* CdHg$_{2}$S$_{3}$(100) in Imm2, #44, slab thickness = 10.4 Å: GGA-PBEsol electron affinity 4.8 eV
* O$_{2}$SrZn(010) in Pnma, #62, slab thickness = 6.6 Å: HLE16 electron affinity 2.8 eV
* Mg$_{3}$O$_{4}$Zn(100) in Imm2, #44, slab thickness = 8.7 Å: vdW-DF-C09 electron affinity 2.6 eV
* GeTe$_{6}$Ti in C2/m, #12, freestanding sheet, thickness of 2 layers: rev-vdW-DF2 electron affinity 4.6 eV